Simulation summary

Formula	Space group	System	Method	Remark	Result
hexagonal Lu₂Ni₁₂P₇	P6̄	-	PW91	-	near-Fermi-level density of states (DOS, window half-width ≈ 0.4 eV) 0.501 states/eV per atom
orthorhombic ordered Ge₁.₅Si₁.₅C	Pmm2	(001) in-plane biaxial strain of +2.4%	DFT-PBEsol	-	near-Fermi-level density of states (DOS, window half-width ≈ 0.4 eV) 0.137 states/eV per atom; average in-plane normal stress (+ tensile, − compressive) 4.140 GPa
HfTaSi	Pnma	-	AM05	-	near-Fermi-level density of states (DOS, window half-width ≈ 0.4 eV) 0.502 states/eV per atom
spinel MgNi₂O₄	-	NM calculation	DFT (LDA)	doubtful	near-Fermi-level density of states (DOS, window half-width ≈ 0.4 eV) 0.889 states/eV per atom